Computed values

Within r2SCAN + spin-orbit coupling, Ba2 Cs3 Pa1 S6 [No. 12] is found to have an electronic band gap at the r2SCAN+SOC level of 2.21 eV.
Al1 C1 Fe3 [No. 166] was studied in r²SCAN, where its number of electrons in occupied 3d states per Fe atom equals 6.7, its EF-referenced center of mass of the occupied Fe 3d partial DOS equals -2.81 eV, its number of electrons in occupied 3p states per Al atom equals 2.5, its EF-referenced center of mass of the occupied Al 3p partial DOS equals -3.73 eV, its number of electrons in occupied 2p states per C atom equals 3.5 and its EF-referenced center of mass of the occupied C 2p partial DOS equals -5.60 eV.
Within r²SCAN, C2 O1 Sc8 [No. 12] is found to have a compression modulus of 88 GPa.
Within r2SCAN+rVV10, Bi3In3S8 [R-3m] is found to have a L* value of 59, a redness (a*) of 2, a b* of -5 and a chroma C* of 5.